DFT results

Calculations on the etch step (*O)3SnF + HCl(g) → (*O)2SnClF···*OH (HCl adding across the Sn-O back bond; Sn in place of the reacting Si atom) on α-cristobalite SiO2(101) surface with 4.9 single silanols/nm² (1.63 nm² slab model) with r²SCAN+rVV10 (remark: not checked against measurements) yield a binding energy of the reactant to the surface (negative if bound) of -0.50 eV, a ΔE (separated reactants → product) of -1.12 eV and a product energy relative to the separated reactants at the best site found of -1.30 eV.

With r²SCAN+rVV10, we obtain for the ligand transfer F* + TiCl4 → Cl* + TiFCl3, which hands Cl to a top Al atom (originally bonded to 5 F) on (11-20)-oriented α-AlF3 (A = 1.39 nm² per surface cell) (remark: not checked against measurements; a ligand has nearly transferred in the adsorbed state) an initial-state adsorption energy E_ads (negative values indicate binding) of -1.59 eV.

With r²SCAN+rVV10, we obtain for the reaction GeCl2(g) → GeCl2* (addition to dangling bonds; the Ge atom bridges the two sites) at the two atoms of one dimer (bare Ge and bare Ge) on otherwise H-saturated Ge(001)(2×1) (lateral cell area of 2.56 nm²) (remark: not checked against measurements; one of the step's bonds has already formed) a binding energy before reaction (negative if bound) of -1.29 eV.

Calculations on the reaction N-H* + SiH3(NSi2H6) → N-SiH3* + disilazane (first ligand exchange) on β-Si3N4(0001) bearing 6.0 NH2 groups and 6.0 NH groups per nm² (lateral cell area of 1.50 nm²) with ωB97M-V//r²SCAN+rVV10 with a CCSD(T) cluster correction (remark: not checked against measurements) yield a binding energy before reaction (negative if bound) of -0.55 eV, a ΔE_rxn from the separated reactants to the separated products of -0.19 eV, a pre-desorption reaction energy, from separated reactants to adsorbed products of -0.62 eV and an energy required to desorb the gaseous product of 0.43 eV.

Calculations on the ligand transfer F* + HCl → Cl* + HF, which hands Cl to a top Al atom (originally bonded to 4 F and 2 O) on amorphous-state AlOF (A = 1.39 nm² per surface cell) with HSE06-D3(BJ)//r²SCAN+rVV10 (remark: not checked against measurements; one site of one small amorphous model; the starting site has a lower form) yield an initial-state adsorption energy E_ads (negative values indicate binding) of -0.64 eV, a ΔE_rxn (separated reactants → separated products) of 0.19 eV, an energy of the adsorbed product state with respect to the separated reactants of -0.26 eV and an E_des(product) of 0.45 eV.

With HSE06-D3(BJ)//r²SCAN+rVV10, we obtain for the reaction SiH2Cl2(g) → SiHCl2* + H* (dissociative adsorption) at the two atoms of one dimer (bare Si and bare Si) on clean Si0.25Ge0.75(001)-(2×1), coherently strained to the Si lattice constant (−3.0%) (lateral cell area of 2.36 nm²) (remark: not checked against measurements; one random arrangement of the alloy) a binding energy before reaction (negative if bound) of -0.53 eV and a reaction energy ΔE, separated reactants → product of -2.45 eV.

Calculations on the etch step (*Si)2(*SiH)GeH + HCl(g) → (*Si)2GeHCl + *SiH2 (HCl breaking the Ge-Si dimer bond; Ge in place of the reacting Si atom) on H-terminated Si(100)-(2×1), one H per dimer atom (A = 1.18 nm² per surface cell) with ωB97M-V//r²SCAN+rVV10 (remark: not checked against measurements) yield an initial-state adsorption energy E_ads (negative values indicate binding) of -0.15 eV and a ΔE_rxn (separated reactants → product) of -0.64 eV.

With HSE06-D3(BJ)//r²SCAN+rVV10, we obtain for the ligand transfer O* + NbF5 → O-NbF4* + F*, which hands F to a top In atom (originally bonded to 5 O) on bare bixbyite In2O3(111) (1.78 nm² cell) (remark: not checked against measurements) an initial-state adsorption energy E_ads (negative values indicate binding) of -2.53 eV, a ΔE_rxn (separated reactants → product) of -2.13 eV and a lowest reaction energy found among the sites, separated reactants to product of -2.14 eV.

With rev-vdW-DF2//r²SCAN+rVV10, we obtain for the etch step (*GeH)(*Si)2SiF + HF(g) → (*GeH)(*Si)SiF2 + *SiH (HF breaking the Si-Si back bond) on hydrogen-passivated Si0.5Ge0.5(100)-2×1 surface with a single H bonded to every dimer atom (initial coordination shell of Si: F at 1.62 Å, two Si at 2.35 and 2.36 Å, Ge at 2.46 Å, rupture of the 2.36 Å bond, supercell area 1.22 nm²) (remark: not checked against measurements; one random arrangement of the alloy) a binding energy of the reactant to the surface (negative if bound) of -0.35 eV and a ΔE (separated reactants → product) of -0.84 eV.

With rev-vdW-DF2//r²SCAN+rVV10, we obtain for the reaction AsH3(g) + CH3* → AsH2* + CH4(g) (exchange with a surface group; the molecule's H atom bonds to the surface group's C atom, and the rest of the molecule stays on the surface) at a surface Al atom on otherwise clean AlAs(110) (a neighbouring As bears H, 1.36 nm² cell) (remark: not checked against measurements) a binding energy before reaction (negative if bound) of -0.76 eV, a ΔE_rxn from the separated reactants to the separated products of -0.43 eV, a pre-desorption reaction energy, from separated reactants to adsorbed products of -0.63 eV and an energy required to desorb the gaseous product of 0.19 eV.

With ωB97M-V//r²SCAN+rVV10, we obtain for the reaction SiHCl3(g) → SiCl3* + H* (dissociative adsorption) at two neighbouring top atoms (bare Si and bare Si) on otherwise H-covered 4H-SiC(0001) (lateral cell area of 0.98 nm²) (remark: not checked against measurements; its electronic state is in doubt) a binding energy before reaction (negative if bound) of -0.36 eV and a reaction energy ΔE, separated reactants → product of -3.16 eV.

With rev-vdW-DF2//r²SCAN+rVV10, we obtain for the ligand transfer F* + Hacac → acac* + HF, which hands acac to a top Mg atom (originally bonded to 5 F) on MgF2 (110) surface (A = 1.58 nm² per surface cell) (remark: not checked against measurements) an initial-state adsorption energy E_ads (negative values indicate binding) of -1.62 eV, an energy of the adsorbed product state with respect to the separated reactants of 0.32 eV and an energy of the separated products relative to the separated reactants, in the most stable surface configuration found of -0.22 eV.

With ωB97M-V//r²SCAN+rVV10, we obtain for the reaction B(C2H5)3(g) → B(C2H5)2* + C2H5* (dissociative adsorption; B(C2H5)2 goes to the N atom and C2H5 to the Ga atom) at two top atoms that surface each other across a trough (bare Ga and bare N) on clean GaN(10-10) surface (lateral cell area of 1.32 nm²) (remark: not checked against measurements) a binding energy before reaction (negative if bound) of -1.68 eV and a reaction energy ΔE, separated reactants → product of -2.03 eV.

Calculations on the ligand transfer O* + Hacac → O-H* + acac*, which hands acac to a top Zr atom (originally bonded to 6 O) on bare monoclinic ZrO2(-111) (1.33 nm² cell) with RPBE//r²SCAN+rVV10 (remark: not checked against measurements) yield an initial-state adsorption energy E_ads (negative values indicate binding) of -0.01 eV, a ΔE_rxn (separated reactants → product) of -0.50 eV and a reaction energy (from the separated reactants to the product, in the surface's lowest form found) of -0.78 eV.

With HSE06-D3(BJ)//r²SCAN+rVV10, we obtain for the etch step *HfCl3 + HF(g) → *HfCl3-F + H (on 1 O) (HF splitting its H-F bond) on chlorinated m-HfO2(-111), terminal Cl 2.3 nm⁻², bridging Cl 6.9 nm⁻² (A = 1.31 nm² per surface cell) (remark: not checked against measurements; includes the strain of a crowded layer) an initial-state adsorption energy E_ads (negative values indicate binding) of -0.33 eV, a ΔE_rxn (separated reactants → product) of 0.44 eV and an E_product − E_reactants for the same dissociation (reactants separated, product the lowest in energy found and possibly bonded otherwise than written) of -0.28 eV.

With r²SCAN+rVV10, we obtain for the reaction GaMe3 → GaMe2* + Me* (dissociative adsorption) on unterminated amorphous InGaZnO4 (lateral cell size 1.16 nm²) (remark: not checked against measurements; one patch of a glass that a learned potential made) an initial-state adsorption energy ΔE_ads (negative if energetically favourable) of -1.74 eV, a product energy relative to the isolated reactants of -2.42 eV and a reaction energy (from the separated reactants to the product, at the best site found) of -2.91 eV.